First-principles data

| Formula | Symmetry | Case | Functional | Remark | Result |
|---|---|---|---|---|---|
| the gas-phase oxidative addition Ru(tmm)(CO)2 + GeH4 → RuH(GeH3)(tmm)(CO)2 | - | tmm: trimethylenemethane | ωB97X-D3(BJ) | a species has a lower, rearranged form; the bond is only partly broken in the product | q_Hirshfeld(Ru) in the product 0.27 e |
| ZB ZnS(110) at a coverage of 1 H2S per top-layer Zn (2/3 as H2S*, 1/3 as SH* + H*) | - | band of the less bonded S-H stretch of hydrogen-bonded SH2 bonded to Zn (the lower in wavenumber of 2 such; one mode per cell) at the reacting site after the step S-H* + SiMe3(NMe2) → S-SiMe3* + HNMe2, lateral cell size 1.2 nm² | r2SCAN+rVV10 | the product may have lower forms | harmonic normal-mode frequency 2377 1/cm; harmonic freq. (deuterated, H → D) 1707 1/cm |
| V_O+H near the SiO2/Si0.75Ge0.25(001) interface, with the Si0.75Ge0.25 strained to Si | - | distance from interface 1 into the Si0.75Ge0.25: 0.3 Å | HSE06 | one site in one model; not checked against measurements | energy required to remove the H atom to a free neutral atom at fixed defect charge 0 1.67 eV; energy released on binding a free H atom when E_F lies at the top of the Si0.75Ge0.25 valence band 2.24 eV; binding energy relative to an isolated H atom with the Fermi level at midgap of Si0.75Ge0.25 (positive = bound) 1.78 eV; energy released on binding a free H atom with the Fermi level at the bottom of the Si0.75Ge0.25 conduction band 1.93 eV |
| IrO2 | P4_2/mnm | K_Ir | r2SCAN | - | partial charge on potassium from Bader analysis 0.83 e; local magnetic moment on K 0.03 μB; Ω_rel 12.0 Å^3; shortest K-O interatomic distance 2.21 angstrom |
| Tb-substituted Pbca ZrO2 (antipolar orthorhombic), Tb/(all cations) = 6.25%, compensating O vacancy site fraction = 1.56% | - | 0 GPa, Zr30Tb2O63 quasirandom supercell, single configuration | HSE06 on r2SCAN+rVV10 geometries | not checked against measurements; 4f levels left out | theoretical bandgap (counting any defect levels) 4.9 eV |
| SiCH3* on Si-terminated NiSi2(111) precovered by CH3* at 5.2 nm⁻² | - | simulation cell of 1.15 nm² in the surface plane | rev-vdW-DF2 | - | shortest Si-Ni distance (adsorbate Si, surface Ni) 2.32 angstrom; shortest Si(adsorbate)–Si(surface) bond length 2.37 angstrom; C-H bond length of the adsorbed species 1.10 angstrom; C-Si bond length of the adsorbed species 1.90 angstrom |
| o-HfO2 | Pca2_1 | V_O–Zr_Hf, charge -1, spin 1/2, on the O site with 4 Hf at a mean 2.18 Å, about C1 symmetry, nucleus: O with 3 Hf at 2.11 to 2.22 Å and 1 Zr at 2.16 Å, 2.16 Å from the atom with the most spin | HSE06 | the electron may be partly the host's own | isotropic ¹⁷O hyperfine constant A_iso -3.30 MHz; anisotropic ¹⁷O hyperfine coupling constant b (A∥ = a + 2b) -2.64 MHz; quadrupolar coupling constant χ of oxygen-17 -1.42 MHz; electric field gradient asymmetry parameter 0.53; Voronoi atomic spin population ρ 0.041 electrons; local p-channel spin population (PAW-sphere projection) 0.004 electrons |
| NH3* + I* → NH2* + HI* step on the (110) surface of CoSi2 with mixed Co/Si termination | - | - | harmonic transition-state theory on r2SCAN+rVV10//rev-vdW-DF2 | the same calculation in rev-vdW-DF2 missed its lab check on barriers | log10 k_fwd (s⁻¹ per site, unit coverages) at 200 °C -3.0; log10 k_fwd (s⁻¹ per site, unit coverages) at 300 °C -0.4; log10 k_fwd (s⁻¹ per site, unit coverages) at 400 °C 1.5; log10 k_b (s⁻¹ per site, unit coverages) at 300 °C 8.2 |
| metal-insulator-metal stack (monoclinic HfO2(001), TaN(001) electrodes) | - | Ta atom (bonded to 1 C at 1.95 Å and 4 N at 2.05 to 2.70 Å; bonded to the added C; 0.3 Å outside the electrode's outer plane) at C on O's site (2.2 Å into the monoclinic HfO2(001) from the electrode's outer plane) in a stack | PBEsol ΔSCF on r2SCAN geometries | atoms' shifts narrowly missed their lab check; one small model of the interface; the stack has a lower, rebuilt form | Ta 4f chemical shift with respect to TaF5 vapour (solid's binding energy from the Fermi level, vapour's from the vacuum level) -11.69 eV; Ta 4f XPS peak shift on the binding-energy scale, measured from the mean position inside the defect-free electrode -0.19 eV; Ta 4f initial-state shift with respect to the average binding energy in the electrode interior of the defect-free stack -0.38 eV; core-hole relaxation part of the Ta 4f chemical shift with respect to the average line inside the electrode in the pristine structure 0.19 eV |
| Si3H8* → SiH3SiHSiH3* + H* on tetragonal MoSi2(112), Si-terminated, 2.4 (CH3)3CN nm⁻² precoverage | - | simulation cell of 1.65 nm² in the surface plane | RPBE//rev-vdW-DF2 | the barrier may be too low, as DFT didn't follow the whole path | energy of the activated complex relative to the reactant in the gas phase 1.41 eV |
| interstitial H near the pseudomorphic In0.5Ga0.5P/GaAs(001) interface | - | 5.3 Å from interface 1 on the In0.5Ga0.5P side, binds 1 P when charged +1 and 1 Ga when charged -1 | HSE06 | one site in one model; a metastable level; its depth differs with its charge; this method missed its lab check; includes rebonding | ε_vert(0→-1) − E_VBM(GaAs) 1.47 eV; structural relaxation energy after vertical charging, q = 0 to q = -1 0.98 eV; mass-weighted displacement ΔQ between charge states 0 and -1 7.6 amu^½ Å |
| Rh | Fm-3m | cleavage through a sheet of interstitial H in the (111) plane, 15.99 H per nm² or 1 per primitive cell of the plane, neutral cell, cut between atomic planes 2.19 Å apart | r2SCAN | not checked against measurements | relaxed W_sep (total for the two surfaces) 2.51 J/m^2 |
| monoclinic ZrO2 | - | Ta_Zr–Sc_Zr, charge +1, spin 1/2, about C1 symmetry, nucleus: O with 1 Sc at 2.14 Å and 2 Zr at 2.20 to 2.26 Å, with the most spin | r2SCAN on HSE06 geometries | in a test radical the isotropic part was over 25% off the all-electron value | isotropic ¹⁷O hyperfine constant A_iso -82.8 MHz; anisotropic ¹⁷O hyperfine coupling constant b (A∥ = a + 2b) -107 MHz |
| cubic Y2O3 | Ia-3 | O_i–Zr_Y, ground-state configuration in each charge state | HSE06 | not checked against measurements | lowest principal value of the elastic dipole tensor for q = +1, E_F = E_VBM (positive = expansive) -5.6 eV; intermediate principal double-force moment of the defect (elastic dipole, positive = expansive), charge +1, Fermi level at the top of the valence band 1.6 eV; P_1 in the +1 charge state for E_F = E_v (elastic dipole principal values ordered P_1 ≥ P_2 ≥ P_3, positive for dilatation of the crystal) 5.7 eV |
| Al2MgO4 spinel | Fd-3m | Ir_Mg | DD-RSH-CAM | a further charge may be stable | most positive stable charge state 3 e; lower limit of the stable charge states -3 e |
| initially clean Al(100) surface with Cl at a coverage of 3.1 × 10¹⁴ cm⁻² | - | recoil ejection of AlCl from the surface, kick along the outward normal to the group fragment of 1 Al and 1 Cl as a whole with ligands that it shared with its neighbours, which has 6 Al-Al and 1 Cl-Al bonds to the surface and whose Al lies 3.98 Å below the highest atom, 1.27 nm² cell at 0 K | r2SCAN | - | mean length of its Al-Al bonds to the surface before the kick 2.77 angstrom; initial length of the Cl–Al bond to the surface 2.30 angstrom; Al-Cl bond distance internal to the group, pre-kick 2.33 angstrom; pre-recoil total Bader charge of the fragment -0.54 e; QTAIM charge of the kicked Al atom prior to the kick 0.33 e; average Bader charge on the bonded Al neighbours prior to recoil 0.28 e |